Simulation summary

PBEsol gives Si-doped polar orthorhombic Hf0.75Zr0.25O2 (Pca2₁) with Si on 6.25% of cation sites (stress-free, one quasi-random Hf23Zr7Si2O64 cell) (remark: not checked against measurements) an a-axis length of 5.272 Å, a b of 4.995 Å and a lattice constant c of 5.022 Å.